At the PBE0-D3(BJ) on r2SCAN+rVV10 geometries level, the reaction Mg-O + NH3 → Mg-NH2 + H-O of one molecule with one Mg-O bond in amorphous phase of MgSiO₃ (at one 1.91 Å bond picked for a low transition state, with the attacked Mg bonded to 5 O, and the leaving O to 1 Si and 2 Mg at angles of 88° and 170° to the bond) (remark: a learned potential made the glass) shows a theoretical HOMO–LUMO gap at Γ of the initial molecule-free cell of 6.18 eV and a theoretical supercell band gap at Γ with the unreacted molecule nearby of 6.36 eV.